Computed values

At the SevenNet-0 (machine-learned potential) level, Ba2LaRuO6 in #148 (+0.75% biaxial strain in the (0001) plane) (remark: not the ground state; without LO-TO splitting) shows a top optical phonon of 690 cm⁻¹. According to DFT (r2SCAN), V8Pd in I4/mmm (remark: without LO-TO splitting) has a top optical phonon of 331 cm⁻¹. At the PET-OMAD-S (machine-learned potential) level, Ti2RuMoN2 in #44 (remark: without LO-TO splitting) shows a top optical phonon of 612 cm⁻¹. At the DFT (PBEsol) level, bismuth indate in #33 (+1% biaxial strain in the (010) plane) (remark: without LO-TO splitting) shows a top optical phonon of 563 cm⁻¹. According to DFT (r2SCAN), Hf4PbGeAs6 in #121 (remark: without LO-TO splitting) has a top optical phonon of 248 cm⁻¹. At the MACE-MPA-0 (machine-learned potential) level, Nb3Co4Cu in I4/mmm (on the lattice of Nb3Ru4Cu) (remark: without LO-TO splitting) shows a top optical phonon of 180 cm⁻¹. At the DFT (PBEsol) level, HfTi2Al4 in I4/mmm (remark: without LO-TO splitting) shows a top optical phonon of 414 cm⁻¹. At the DFT (PBEsol) level, AgBi3S6 in #2 (+1.6% uniaxial strain along [010], other dimensions held) (remark: without LO-TO splitting) shows a top optical phonon of 318 cm⁻¹.